Simulation summary

Task: estimate the r2SCAN result for Y2Pt3AuGe4 (P-4m2).
Answer: DOS at the Fermi level (SOC included) 0.43 per eV per atom

Q: What does r2SCAN give for SrLaAu2 (Amm2)?
A: The DOS at the Fermi level (SOC included) is 0.66 per eV per atom.

Q: What does r2SCAN give for La4IrIn2 (C2/m)?
A: The DOS at the Fermi level (SOC included) is 1.01 per eV per atom.

Q: What does r2SCAN give for La2Ag2SnSi (P3m1)?
A: The DOS at the Fermi level (SOC included) is 0.11 per eV per atom.

Q: What does r2SCAN give for Mg3IrCu2In3 (P-62m)?
A: The DOS at the Fermi level (SOC included) is 0.31 per eV per atom.

Q: What does r2SCAN give for Pt3Zn (I4/mmm)?
A: The DOS at the Fermi level (SOC included) is 0.69 per eV per atom and the cohesive energy with SOC is 4.57 eV/atom.

Task: estimate the r2SCAN result for WRh2Pt (I4/mmm).
Answer: DOS at the Fermi level (SOC included) 0.76 per eV per atom and cohesive energy with SOC 6.05 eV/atom

Task: estimate the r2SCAN result for Sr4PdAu3 (Pmm2).
Answer: DOS at the Fermi level (SOC included) 0.52 per eV per atom

Q: What does r2SCAN give for HfZr14Ti (Amm2)?
A: The DOS at the Fermi level (SOC included) is 1.13 per eV per atom and the cohesive energy with SOC is 5.49 eV/atom.

Task: estimate the r2SCAN result for Sc10C3Sb4 (I4/mmm).
Answer: DOS at the Fermi level (SOC included) 0.71 per eV per atom

Q: What does r2SCAN give for HfPd5Cu2 (I4/mmm)?
A: The DOS at the Fermi level (SOC included) is 0.16 per eV per atom.

Task: estimate the r2SCAN result for SrIrIn3 (Imma).
Answer: DOS at the Fermi level (SOC included) 0.25 per eV per atom